We ran r2SCAN on body-centered tetragonal NbO2 in I41/a and found that its wavenumber of the highest-lying longitudinal polar phonon is 767 cm^-1.
When Zn2Ga2O5 in R3m is calculated with r2SCAN, the wavenumber of the highest-lying longitudinal polar phonon is 736 cm^-1.
We ran r2SCAN and r2SCAN+rVV10 on SrAg2Se2 in P-3m1 and found that its wavenumber of the highest-lying longitudinal polar phonon is 191 cm^-1.
When monoclinic GeMgO8P2 in C2/m is calculated with r2SCAN, the wavenumber of the highest-lying longitudinal polar phonon is 1286 cm^-1.